Simulation summary

orthorhombic Al5Ga3N8 in C222, +0.75% [100] uniaxial strain by r²SCAN -> atomic volume 8.7 Å³/atom
monoclinic InB3NP3 in Pm by PBEsol -> atomic volume 13.1 Å³/atom
rhombohedral Pb4GeS2Se3 in R-3m, biaxial ε_∥ = -1%, (11-20) plane by PBEsol -> atomic volume 25.5 Å³/atom
InGa3BAs5 in R3m, at 2 GPa by PET-OMAD-S (machine-learned potential) -> atomic volume 21.3 Å³/atom
tetragonal Ba2Ga3Al4Ge in P-4m2, biaxial ε_∥ = +4.5%, (001) plane by PBEsol -> atomic volume 23.3 Å³/atom
monoclinic La4GeAsTe2 in P2/m by PET-MAD-S 1.6 (machine-learned potential) -> atomic volume 32.4 Å³/atom
trigonal WNb2S4Se2 in P3m1, biaxial ε_∥ = +3%, (0001) plane by rev-vdW-DF2 -> atomic volume 21.3 Å³/atom
GaAlSb2 in P-4m2, P-4m2 order with 22% unlike pairs by PET-OMAD-S+D3(BJ) (machine-learned potential) -> atomic volume 27.8 Å³/atom